| crystal | case | functional | remark | result |
|---|---|---|---|---|
| MoO2Cl2 on GaN(10-10) with every top Ga capped by one OH and every top N capped by one H | adsorbed without dissociation, 1.01/nm² | RPBE-D3//r2SCAN+rVV10 | not checked against measurements | adsorption energy (negative if bound) -1.33 eV |
| α-cristobalite SiO2(101) with 4.9 single silanols per nm² | reaction O-H* + Co(acac)2 → O-Co(acac)* + Hacac (first ligand exchange), 1.63 nm² cell | RPBE//r2SCAN+rVV10 | r2SCAN+rVV10 missed its lab check on barriers | activation barrier (from the adsorbed state) 0.48 eV; reverse barrier (from the adsorbed products) 0.01 eV; overall barrier (largest rise from any state to a later one, desorption included) 1.01 eV |